Simulation summary

Within HISS, tetragonal Sr5EuMg2Ag4 (I4/mmm) is found to have a net magnetic moment of 0.65 μB/atom.
Within GGA-PBEsol, full-Heusler TiFe2Sn is found to have a formation energy of -0.35 eV/atom.
Within B1WC, monoclinic CsLi2Au3Br6 (C2/m) is found to have a calculated smallest direct gap of 3.765 eV.
Within TPSS, ZrAs2O6F2 (P-3m1) (remark: doubtful: it includes the strain energy of another functional's geometry) is found to have a formation energy of -1.98 eV/atom.